{"compound": "Cl-atom loss on electron ionization of gaseous GaCl(NH2) (products: Ga(NH2)⁺ + Cl + 2 e⁻)", "method": "r2SCAN-D4//ωB97X-D3(BJ)", "remark": "not checked against measurements", "thermochemical onset at 0 K [eV]": 11.17}
{"compound": "CoCl2(10-14) slab", "system": "reaction Co* + CH3CN(g) → Co(CH3CN)* at a top Co atom (originally bonded to 5 Cl), 1.49 nm² cell", "method": "HSE06-D3(BJ)//r2SCAN+rVV10", "remark": "not checked against measurements", "reaction energy of the ligand's uptake [eV]": -0.77}
{"compound": "ruthenium monosilicide", "space_group": "Pm-3m", "system": "disorder due to antisite defects, long-range order parameter 0.75, where 1 is ordered and 0 random, atoms at rest, averaged over directions", "method": "r2SCAN + Kubo-Greenwood on PBEsol geometries", "remark": "not checked against measurements; the true value may be far higher, owing to localization; the lattice partly rebuilt itself on relaxing; a cell changed shape, which a film might not allow; not fully relaxed", "ρ_res [micro-ohm cm]": 304}
{"compound": "Zn-Si co-doped wurtzite AlN with 8.33% Zn and 8.33% Si on the cation sites", "system": "(0001) film at 0% biaxial strain, one quasi-random Al40Zn4Si4N48 cell, uniform polarization reversal through the layered hexagonal structure", "method": "DFT-LDA", "remark": "not checked against measurements", "energy barrier for polarization reversal [meV per formula unit]": 424.8, "energy difference between the reversed and initial states at fixed dopant positions [meV per formula unit]": 0.6, "Psp (half the switching charge along c) [μC/cm2]": 137.7}
{"compound": "bare monoclinic HfO2(-111)", "system": "surface O atom (bonded to 2 Hf, and to Hf of the adsorbate; 0.1 Å above the adsorbate-free surface's top heavy atom) beside intact adsorbed Hf(NEtMe)4, coverage 0.76 per nm²", "method": "r2SCAN on r2SCAN+rVV10 geometries", "O Bader charge (ground state) [e]": -1.31, "Bader charge on O in the core-hole state, including the charge of the hole [e]": -0.80}
{"compound": "gaseous B(O)H⁺", "system": "doublet, cation of: hydridooxoboron", "method": "ωB97X-D3(BJ)", "zero point energy (ZPE) [eV]": 0.355}
{"compound": "Ag segregated to the Σ7 (21-30)[0001] symmetric tilt GB in hexagonal close-packed Ru", "system": "1.64 solute atoms per nm²", "method": "r2SCAN meta-GGA", "remark": "this method missed its lab check", "lowest segregation energy E_seg,min with respect to the most stable solute site in bulk Ru (negative if bound) [eV]": -1.53}
{"compound": "aqueous Ga(OH)2(H2O)-AsH2 + HBr reaction (Ga–As cleavage, GaAs cluster model)", "system": "3 further explicit waters, etchant at 1 mol/L, its parts already together, a path on which the metal first binds the new group", "method": "DLPNO-CCSD(T)/CBS//B3LYP-D4 plus ωB97M-V/SMD solvation", "remark": "this method missed its lab check; in ωB97M-V/SMD it lies below a neighboring minimum, so is no barrier from that side; includes the metal's uptake of water; the metal may hold too few waters", "ΔG(TS3, Ga–As cleavage) vs. separated reactants at 25 °C [kJ/mol]": -6.5}